* zinc-blende InP (space group F-43m), beryllium at the indium position paired with silicon at the indium position, charge 0, Cs symmetry, local vibrational mode: the 8th highest of 12 found about its light atoms, in a phonon gap: r2SCAN (remark: further local modes may be missing; the cell may be too small) mode KE fraction on one P (2.31 Å from defect Be) 0.27, fractional contribution of the defect's beryllium atom to the kinetic energy of the mode 0.17, mode KE fraction on one P (2.33 Å from defect Si) 0.15, mode KE fraction on one P (2.34 Å from defect Si) 0.05, fraction of the mode's kinetic energy on a P atom 2.24 Å from the defect's Be atom (larger fraction of 2 such atoms) 0.04, fractional contribution of the defect's silicon atom to the kinetic energy of the mode 0.03
* 2H-MoS2 (space group P63/mmc), Ti on Mo's site next to interstitial H, 2H polytype, at the measured lattice, charge -1, Cs symmetry, local vibrational mode: the highest of 3, mainly a stretch of S-H: r2SCAN (remark: the structure may be metastable in r2SCAN) fractional contribution of the defect's hydrogen atom to the kinetic energy of the mode 0.97, fraction of the mode's kinetic energy on one S atom 1.35 Å from the defect H atom 0.03, angle between the c axis and the displacement of the defect H atom 12 °
* wurtzite GaN, manganese at the gallium position paired with sulfur at the nitrogen position, charge 0, Cs symmetry, local vibrational mode: the highest of 3, in a phonon gap: r2SCAN fractional contribution of the defect's sulfur atom to the kinetic energy of the mode 0.75, fraction of the mode's kinetic energy on a Ga atom 2.23 Å from the defect's S atom (larger fraction of 2 such atoms) 0.15, lower of the kinetic energy distribution (KED) fractions for the 2 gallium atoms 2.23 Å from the defect's sulfur 0.06, angle between the c axis and the displacement of the defect S atom 75 °
* bixbyite In2O3 (space group Ia-3), Si on In's site next to a vacancy of In, charge -2, C1 symmetry, local vibrational mode: the 2nd highest of 4: r2SCAN proportion of the vibrational mode's kinetic energy carried by an O neighbour 1.68 Å away from the Si of the defect (greater share of 2 such neighbours) 0.47, kinetic energy distribution (KED) fraction for the more weakly contributing of 2 O atoms located 1.68 Å from the defect Si 0.29, fractional contribution of the defect's silicon atom to the kinetic energy of the mode 0.15, fraction of the mode's kinetic energy on one O atom 1.63 Å from the defect Si atom 0.06
* zinc-blende Si0.5Ge0.5, boron at the germanium position paired with an oxygen interstitial, an ordered alloy, charge -1, Cs symmetry, local vibrational mode: the 11th highest of 11, in a phonon gap: r2SCAN mode KE fraction on one Si (1.59 Å from defect O) 0.26, fractional contribution of the defect's oxygen atom to the kinetic energy of the mode 0.13, fractional contribution of the defect's boron atom to the kinetic energy of the mode 0.10, squared amplitude of the normalised mass-weighted eigenvector on a nearby Ge atom (highest value among 3 such atoms) 0.06, fraction of the mode's kinetic energy on a nearby Ge atom (2nd largest contribution among 3 such atoms) 0.06, fraction of the mode's kinetic energy on a nearby Ge atom (3rd largest contribution among 3 such atoms) 0.06
* zinc-blende CSi, carbon-on-silicon antisite defect paired with a hydrogen interstitial, 3C polytype, charge +1, C3v symmetry, local vibrational mode: the highest of 4, mainly a stretch of C-H: r2SCAN fractional contribution of the defect's hydrogen atom to the kinetic energy of the mode 0.93, mode KE fraction on one C (1.09 Å from defect H) 0.06, displacement angle θ relative to ⟨111⟩ (defect H) 0 °
* zinc-blende CdTe, indium at the cadmium position paired with a hydrogen interstitial, charge 0, C3v symmetry, local vibrational mode: the 2nd highest of 3, a bend or wag of H across its bond to In, 2-fold degenerate: r2SCAN fractional contribution of the defect's hydrogen atom to the kinetic energy of the mode 0.99
* diamond cubic Si, substitutional aluminum paired with substitutional nitrogen, charge -1, Cs symmetry, local vibrational mode: the 2nd highest of 2: r2SCAN fractional contribution of the defect's nitrogen atom to the kinetic energy of the mode 0.74, fraction of the mode's kinetic energy on a Si atom 1.80 Å from the defect's N atom (larger fraction of 2 such atoms) 0.09, lower of the kinetic energy distribution (KED) fractions for the 2 silicon atoms 1.80 Å from the defect's nitrogen 0.08, fractional contribution of the defect's aluminum atom to the kinetic energy of the mode 0.07, displacement angle θ relative to ⟨111⟩ (defect N) 24 °
* monoclinic O2Zr, carbon at the oxygen position paired with lanthanum at the zirconium position, charge 0, at a 4-fold site of O, C1 symmetry, local vibrational mode: the highest of 2, mainly a stretch of O-C: r2SCAN fractional contribution of the defect's carbon atom to the kinetic energy of the mode 0.57, fraction of the mode's kinetic energy on one O atom 1.40 Å from the defect C atom 0.42
* cubic AlAs, oxygen at the arsenic position, charge +1, C3v symmetry, local vibrational mode: the highest of 5, 2-fold degenerate: r2SCAN (remark: the structure may be metastable in r2SCAN) fractional contribution of the defect's oxygen atom to the kinetic energy of the mode 0.71, highest single-atom kinetic energy fraction of the mode among 3 Al neighbors at 1.94 Å from the defect O atom 0.07, fraction of the mode's kinetic energy on an Al atom 1.94 Å from the defect's O (2nd largest fraction among 3 such atoms) 0.07, mode kinetic energy fraction on Al at 1.94 Å from the defect O atom (3rd highest value among 3 such neighbors) 0.06
* zinc-blende GaP, nitrogen at the phosphorus position paired with silicon at the gallium position, charge -1, Cs symmetry, local vibrational mode: the 8th highest of 8, in a phonon gap: r2SCAN fraction of the mode's kinetic energy on a P atom 2.43 Å from the defect's Si atom (larger fraction of 2 such atoms) 0.22, lower of the kinetic energy distribution (KED) fractions for the 2 phosphorus atoms 2.43 Å from the defect's silicon 0.19, fractional contribution of the defect's silicon atom to the kinetic energy of the mode 0.14, mode KE fraction on one Ga (2.48 Å from defect Si) 0.10, fraction of the mode's kinetic energy on a Ga atom 1.96 Å from the defect's N atom (larger fraction of 2 such atoms) 0.03, lower of the kinetic energy distribution (KED) fractions for the 2 gallium atoms 1.96 Å from the defect's nitrogen 0.03
* w-AlN, lithium at the aluminum position paired with silicon at the aluminum position, charge 0, C1 symmetry, local vibrational mode: the highest of 2, mainly a stretch of N-Si: r2SCAN (remark: may lie within the host's longitudinal optical band) fraction of the mode's kinetic energy on one N atom 1.71 Å from the defect Si atom 0.59, fractional contribution of the defect's silicon atom to the kinetic energy of the mode 0.20
* rock-salt MgO, titanium at the magnesium position paired with a hydrogen interstitial, charge +1, C3v symmetry, local vibrational mode: the highest of 2, mainly a stretch of Ti-H: r2SCAN fractional contribution of the defect's hydrogen atom to the kinetic energy of the mode 0.98, mode KE fraction on one Ti (1.56 Å from defect H) 0.02, displacement angle θ relative to ⟨111⟩ (defect H) 0 °
* rhombohedral AlLaO3 (space group R-3c), hafnium at the aluminum position paired with a hydrogen interstitial, charge +1, C1 symmetry, local vibrational mode: the 3rd highest of 4: r2SCAN (remark: may depend on the cell's size and k-points) fraction of the mode's kinetic energy on one O atom 1.54 Å from the defect H atom 0.02, angle between the c axis and the displacement of the defect H atom 74 °
* HfO2 (space group Pca21), C on O's site next to Si on Hf's site, charge +1, at a 4-fold site of O, C1 symmetry, local vibrational mode: the 2nd highest of 4, mainly a stretch of O-Si: r2SCAN proportion of the vibrational mode's kinetic energy carried by an O neighbour 1.66 Å away from the Si of the defect (greater share of 2 such neighbours) 0.50, fractional contribution of the defect's silicon atom to the kinetic energy of the mode 0.30, kinetic energy distribution (KED) fraction for the more weakly contributing of 2 O atoms located 1.66 Å from the defect Si 0.09, fractional contribution of the defect's carbon atom to the kinetic energy of the mode 0.03
* zinc-blende AsGa (space group F-43m), sulfur at the arsenic position paired with a hydrogen interstitial, charge 0, C3v symmetry, local vibrational mode: the 3rd highest of 4, 2-fold degenerate: r2SCAN (remark: may lie within the host's longitudinal optical band) 2nd highest kinetic energy distribution (KED) fraction among the 3 gallium atoms 2.39 Å from the defect's sulfur 0.04, squared amplitude of the normalised mass-weighted eigenvector on a Ga atom 2.39 Å from the defect S, 3rd largest of 3 such values 0.04